cubic KSrHgSb [#215] was studied in DFT-PBEsol, where its theoretical band-gap energy equals 1.0 eV.
Within DFT-PBEsol, monoclinic ZrTi₂PdNi₃P₄ [#6] is found to have a volume per atom of 14 Å³ per atom.